* Na₂SnAs₂Se₆ (P3̄): r2SCAN+rVV10 shifted to the HSE06 gap zero-frequency electronic refractive index 2.88, electronic contribution to the dielectric constant 8.30, refractive index at 589 nm 3.32, Δn (long-wavelength limit) 0.369, optical birefringence at 589 nm 0.628, direct absorption edge (α = 1 μm⁻¹) 1.64 eV
* Rb₂NpO₂F₄ (C2/m): r2SCAN shifted to the HSE06 gap direct absorption edge (α = 1 μm⁻¹) 6.42 eV, calculated optical absorption onset relative to Eg 2.21 eV, direct absorption edge (α = 10 μm⁻¹) 6.61 eV, α at 589 nm (direct transitions only) 0.00 per μm, limiting efficiency of a 0.5-micrometre-thick solar cell based on the direct absorption spectrum 0.0 %
* NaLi2Cl3 (I4/mmm): r2SCAN average Na Bader charge 0.87 e, average Li Bader charge 0.92 e, average Cl Bader charge -0.90 e
* Pd₃PtAu₁₂ (P4/mmm): r2SCAN Im ε_inter at ħω = 0.5 eV 5.9, Im ε_inter at ħω = 0.75 eV 5.0, Im ε_inter at ħω = 1 eV 14, Im ε_inter at ħω = 1.25 eV 19, Im ε_inter at ħω = 1.5 eV 18, Im ε_inter at ħω = 2 eV 13
* NiSi₆₄ (R3̄m): r2SCAN n(Ni 3d) per atom summed over filled states 9.1, VBM-referenced center of mass of the occupied Ni 3d partial DOS -1.80 eV, n(Si 3p) per atom summed over filled states 2.8, VBM-referenced center of mass of the occupied Si 3p partial DOS -3.88 eV
* Sr₃Pt₃Si (C2/m): r2SCAN Sr 4d projected DOS at the Fermi level (states/eV per Sr atom) 0.31, Pt 5d projected DOS at the Fermi level (states/eV per Pt atom) 0.16, Si 3p projected DOS at the Fermi level (states/eV per Si atom) 0.44
* MgZr₂In (I4/mmm): r2SCAN Im ε_inter at ħω = 0.5 eV 70, Im ε_inter at ħω = 0.75 eV 46, Im ε_inter at ħω = 1 eV 25, Im ε_inter at ħω = 1.25 eV 21, Im ε_inter at ħω = 1.5 eV 19, Im ε_inter at ħω = 2 eV 16
* NaTl₂MnCl₆ (I4/m): r2SCAN+U+rVV10 calculated energy band gap 0.72 eV
* La₂IrCu (P4/mmm): r2SCAN real dielectric function ε1(633 nm) 7.7, absorptive part ε2 of the complex permittivity for 633 nm light 20
* C8H24Cl2N4 (P21/c): r2SCAN+rVV10 C11 14.5 GPa, C12 5.8 GPa, C13 14.5 GPa, C22 25.6 GPa, C23 8.4 GPa, C33 24.2 GPa
* ZrTa2Al (P4mm): r2SCAN σ_abs/V for a small spherical nanoparticle in water at λ = 400–700 nm 11 μm²/μm³, σ_abs/V for a small spherical nanoparticle in water at λ = 700–1350 nm 4.4 μm²/μm³
* La₂Sn₃ (P4/mbm): r2SCAN ρλ along the worst axis 29.3 ×10⁻¹⁶ Ω m²